First-principles data

Crystal, System, Method, Remark, "O 1s binding energy (referenced to the vacuum level of the adsorbate-free surface, calibrated to one measured line) [eV]"
(0001)-oriented hexagonal La₂O₃ with a hydroxylated surface carrying 10.0 OH sites per nm², "surface O atom (bonded to H and 2 La, and to In of the adsorbate; donating an H bond to O; 0.2 Å above the adsorbate-free surface's top heavy atom) beside the adsorbed product of the step O-H* + InMe3 → O-InMe2* + CH4, areal coverage of 0.83 per square nanometer", HSE06 ΔSCF on r2SCAN+rVV10 geometries, "its lab check passed, but had no case like this; one of several forms of this termination; the surface is metastable, as it has a lower form; the product may have lower forms; a little less sure, as it converged slowly", 534.38